Calculated properties

formula  system  functional  remark  initial-state In 1s binding-energy shift (relative to its element's mean in the defect-free film) [eV]  initial-state In 1s binding-energy shift (relative to the same atom without the defect) [eV]
a-In–Ga–Zn–O with cation ratio In:Ga:Zn = 2:1:1  In atom (bonded to 5 O; to 6 O without the defect; 2.68 Å from the defect) at an O vacancy (charge +2; the missing O was bonded to 1 In, 2 Ga and 1 Zn; nearest metals Ga at 2.1 Å, Ga at 2.2 Å, In at 2.7 Å, Ga at 3.0 Å and Zn at 3.1 Å)  DFT (r2SCAN)  not checked against measurements; a learned potential made the glass; includes a lasting rearrangement of the glass; without the cell's charged background, about 0.2 eV higher per unit of positive charge; with the core hole its sign may differ  0.26  0.06